Simulation summary

LDA gives HgNi in Pm-3m (on the lattice of AuNi) a DOS within ~0.2 eV of E_F of 0.518 states/eV per atom, a ⟨v_F⟩ of 6.348 10⁵ m/s and a largest single-site spin moment (m_max) of 0.000 μ_B.